Calculations on the reaction O-[C4H12NSi]* + Ta(NMe2)5 → O-Ta(NMe2)4* + [C4H12NSi]NMe2 (Ta(NMe2)5 = pentakis(dimethylamido)tantalum) at a full inhibitor layer of bis(dimethylamino)dimethylsilane (bound by SiMe2(NMe2)2 + H* → SiC4H12N* + C2H7N; 2.1 per nm²), less one molecule per cell, on amorphous SiO₂ surface with an OH density of 4.1 nm⁻² (1.45 nm² slab cell, gas phase at 10 Pa) with transition-state theory on r²SCAN+rVV10 (remark: not checked against measurements; from a constrained structure, not a true saddle; one patch of a glass that a learned potential made; the reference layer relaxed to a lower form; the slab has a lower form; with estimated vibrations) yield a common logarithm of the net per-site reaction rate in s⁻¹ at 150 °C, competition from other reactions ignored of -13.5, a common logarithm of the net per-site reaction rate in s⁻¹ at 250 °C, competition from other reactions ignored of -11.2 and a common logarithm of the net per-site reaction rate in s⁻¹ at 350 °C, competition from other reactions ignored of -9.6.
With transition-state theory on ωB97M-V//r²SCAN+rVV10, we obtain for the reaction O-H* + Ru(EtCp)2 → O-Ru(EtCp)* + EtCpH (Ru(EtCp)2 = bis(ethylcyclopentadienyl)ruthenium) at a full inhibitor layer of acetylacetone (enol) (bound by Hacac + OH* → C5H7O2* + H2O; 3.6 per nm²) on amorphous Al₂O₃ surface with an OH density of 7.2 nm⁻² (1.11 nm² slab cell, gas phase at 10 Pa) (remark: not checked against measurements; crowded by its periodic images; from a constrained structure, not a true saddle; one patch of a glass that a learned potential made; the final products' energy is unknown; the slab has a lower form; with estimated vibrations) a common logarithm of the net per-site reaction rate in s⁻¹ at 150 °C, competition from other reactions ignored of -50.3, a common logarithm of the net per-site reaction rate in s⁻¹ at 250 °C, competition from other reactions ignored of -41.2 and a common logarithm of the net per-site reaction rate in s⁻¹ at 350 °C, competition from other reactions ignored of -35.0.
Calculations on the reaction C5H9O2* + H2 → tBuCOOH + H* at a full inhibitor layer of pivalic acid (bound by tBuCOOH + NH2* → C5H9O2* + NH3; 3.4 per nm²) on non-crystalline Si₃N₄ with 4.3 surface NH₂ and 4.3 surface NH per square nanometer (1.16 nm² slab cell, gas phase at 10 Pa) with transition-state theory on r²SCAN+rVV10 (remark: this method missed its lab check on layers' densities and losses; a higher saddle may lie on the way; its edge-sharing tetrahedra may be unusually reactive; one patch of a glass that a learned potential made; the loss may only thin the layer; the slab has a lower form) yield a common logarithm of the net per-site reaction rate in s⁻¹ at 150 °C, competition from other reactions ignored of -20.5, a common logarithm of the net per-site reaction rate in s⁻¹ at 250 °C, competition from other reactions ignored of -16.2, a common logarithm of the net per-site reaction rate in s⁻¹ at 350 °C, competition from other reactions ignored of -13.3 and a common logarithm of the net per-site reaction rate in s⁻¹ at 450 °C, competition from other reactions ignored of -11.2.
With transition-state theory on r²SCAN+rVV10, we obtain for the reaction [C6H13S]* + HfCl4 → Cl* + [C6H13S]HfCl3 at a full inhibitor layer of hexanethiol (bound by HexSH → C6H13S* + ½ H2; 5.7 per nm²) on clean ruthenium (0001) surface (1.57 nm² slab cell, gas phase at 10 Pa) (remark: not checked against measurements; from a constrained structure, not a true saddle; the separated products may be too high; the top may be a constrained point on the way into the layer; with estimated vibrations) a common logarithm of the net per-site reaction rate in s⁻¹ at 150 °C, competition from other reactions ignored of -28.3, a common logarithm of the net per-site reaction rate in s⁻¹ at 250 °C, competition from other reactions ignored of -23.0 and a common logarithm of the net per-site reaction rate in s⁻¹ at 350 °C, competition from other reactions ignored of -19.4.